Calculated properties

Task: estimate the HSE06 result for rhombohedral ordered In0.25Ga0.75Te2Cl3 (space group R32, No. 155).
Answer: theoretical least direct gap 2.04 eV and theoretical band gap with spin-orbit coupling 1.76 eV

Task: estimate the r2SCAN+U result for Cu5FeRh6O13 (space group P-6m2).
Answer: energy of formation -0.96 eV/atom

Task: estimate the r2SCAN+rVV10 result for Li9ZnFe10Se12S8 (space group I-4).
Answer: density 3.70 g/cm³, energy above competing phases 17 meV/atom, cohesive energy 3.87 eV/atom and states at Fermi level 0.27 per eV per atom

Task: estimate the r2SCAN+U result for monoclinic KNiAl2(PO4)3·2H2O (space group C2/c, No. 15).
Answer: theoretical band gap 4.72 eV

Task: estimate the r²SCAN result for tetragonal CuNi4Pd3 (space group P4mm, No. 99).
Answer: net moment 0.47 μB/atom

Task: estimate the r²SCAN result for ScGa3N4 (space group Pmn21).
Answer: volume 11.5 Å³/atom

Task: estimate the r²SCAN result for the (0001) surface plane of rhombohedral La3O6Sc (space group R-3, No. 148) (remark: perhaps lowered by a distortion).
Answer: surface energy 1.03 J/m2

Task: estimate the r²SCAN result for orthorhombic CCs4I3 (space group Cmmm, No. 65).
Answer: density 3.95 g/cm³ and cohesive energy 3.03 eV/atom